First-principles data

Calculations on SrLaAgS3 (Pnma) with DFT (r2SCAN) yield a mean Bader basin volume (Ag) of 19.5 Å³, a mean Bader basin volume (Sr) of 19.0 Å³, a mean Bader basin volume (La) of 21.3 Å³ and a mean Bader basin volume (S) of 28.2 Å³.
With DFT (r2SCAN), we obtain for Hf2MoNi (Fm-3m) a mean Bader basin volume (Hf) of 14.4 Å³, a mean Bader basin volume (Mo) of 21.6 Å³ and a mean Bader basin volume (Ni) of 17.0 Å³.